With an optimally tuned hybrid (PBE-based, with a spin-orbit correction), we obtain for orthorhombic Rb₂SnO₃ (Cmcm) a calculated difference between the minimum direct gap and the fundamental gap with the optimally tuned hybrid functional of 0.00 eV.
Calculations on tetragonal LaFeAsN (P4/nmm) with r2SCAN meta-GGA yield an atomic volume of 20 Å^3/atom.